Computed values

| compound | symmetry | method | result |
|---|---|---|---|
| Ti<sub>4</sub>Nb<sub>2</sub>O<sub>13</sub> | C2/c, no. 15 | DFT-r2SCAN | formation energy -3.1 eV atom⁻¹ |
| LiHfSiAs | P4/nmm | r2SCAN, from the Fermi surface | mean plasma energy ħω_p 3.64 eV |
| Ba<sub>3</sub>Sn<sub>6</sub>As<sub>4</sub>S<sub>15</sub> | R3m, no. 160 | DFT-r2SCAN | ε<sub>∞</sub> 7.77 |
| ScZrCN | P4/mmm | DFT-r2SCAN | electrical resistivity at 300 K 16 μΩ cm |